Simulation summary

When Cu2 Mg1 Zn1 (Fm-3m) is calculated with r²SCAN, the elastic modulus c11 is 120 GPa, the elastic modulus c12 is 93.5 GPa and the elastic modulus c44 is 79.6 GPa.
When C9 Hf10 (C2/c) is calculated with r²SCAN, the elastic modulus c44 is 179 GPa, the elastic modulus c55 is 183 GPa, the elastic modulus c66 is 180 GPa, the elastic modulus c15 is 0.0 GPa, the elastic modulus c25 is -6.3 GPa and the elastic modulus c35 is 7.9 GPa.
When Ni2Rh5Pt (I4/mmm) is calculated with r²SCAN, the elastic modulus c11 is 440 GPa, the elastic modulus c12 is 127 GPa, the elastic modulus c13 is 195 GPa, the elastic modulus c33 is 374 GPa, the elastic modulus c44 is 165 GPa and the elastic modulus c66 is 94.5 GPa.
We ran r2SCAN+rVV10 on K2Cd(SeCN)4·2H2O (C2/c) and found that its elastic modulus c11 is 29.4 GPa, its elastic modulus c12 is 10.6 GPa, its elastic modulus c13 is 9.6 GPa, its elastic modulus c22 is 19.4 GPa, its elastic modulus c23 is 10.1 GPa and its elastic modulus c33 is 22.5 GPa.